## Cu3DyFe4O12 (Im-3), Re on the Fe site, sublattice concentration 1/8
HSE06 results
remark: doubtful: the cells may be in different spin or electronic states, so their differences needn't come from the stated change
N(E) within ~0.4 eV of E_F: 0.067 states/eV per atom

## AlCu3Ti4 (P4mm), Mo on the Ti site (site 2 of 4), sublattice concentration 1/16
PBEsol results
N(E) within ~0.4 eV of E_F: 0.656 states/eV per atom

## Ag2GaSnSr (I4mm), Cu on the Ag site, sublattice concentration 1/10
HSE06 results
N(E) within ~0.4 eV of E_F: 0.365 states/eV per atom

## Ag4Zn (C2/m), In on the Zn site, sublattice concentration 1/7
r²SCAN results
N(E) within ~0.4 eV of E_F: 0.252 states/eV per atom

## γ-MoC (P-6m2)
HSE06 results
N(E) within ~0.4 eV of E_F: 0.167 states/eV per atom

## Mg3Pd2PtZn3 (P-62m), neutral Zn-on-Pd antisite, supercell of 27 atoms
HSE06 results
N(E) within ~0.4 eV of E_F: 0.291 states/eV per atom

## AuBiPdPt (F-43m), neutral Au vacancy defect, supercell of 32 atoms
PBEsol results
N(E) within ~0.4 eV of E_F: 0.448 states/eV per atom

## La4Pd3Pt (Pmm2), neutral Pd-on-Pt antisite, supercell of 32 atoms
vdW-DF-C09 results
N(E) within ~0.4 eV of E_F: 0.781 states/eV per atom

## LaBiRu2O6 (R3), Pb substituting for Bi, 1 in 4
HSE06 results
remark: doubtful: the cells may be in different spin or electronic states, so their differences needn't come from the stated change
N(E) within ~0.4 eV of E_F: 0.335 states/eV per atom

## LaRu2Sb2 (Cmme), Pt on the Ru site (5-fold site), sublattice concentration 1/12
r²SCAN results
N(E) within ~0.4 eV of E_F: 0.546 states/eV per atom

## CSnY3 (R-3m), O on the C site, sublattice concentration 1/7
LDA results
N(E) within ~0.4 eV of E_F: 0.494 states/eV per atom

## Sc5Si2Te (Fmmm), neutral Si-on-Te antisite, supercell of 32 atoms
HSE06 results
N(E) within ~0.4 eV of E_F: 0.896 states/eV per atom

## SrCa5Mg4 (P4/mmm), Na substituting for Ca (site 2 of 3), 1 in 20
HSE06 results
N(E) within ~0.4 eV of E_F: 0.766 states/eV per atom

## Pd5Ti3 (P4/mmm), Be on the Pd site (next to 2 Pd and 8 Ti), with 5% beryllium
PBEsol results
N(E) within ~0.4 eV of E_F: 0.738 states/eV per atom

## Ge9Sn5 (Imm2), Sb on the Sn site (site 3 of 5), sublattice concentration 1/10
MGGAC results
N(E) within ~0.4 eV of E_F: 0.201 states/eV per atom

## CoCuPt4W2 (Pmmm), Cd on the Cu site, sublattice concentration 1/4
r²SCAN results
N(E) within ~0.4 eV of E_F: 0.982 states/eV per atom
total magnetization of the cell: 0.006 μB
largest atomic spin magnetic moment: 1.992 μB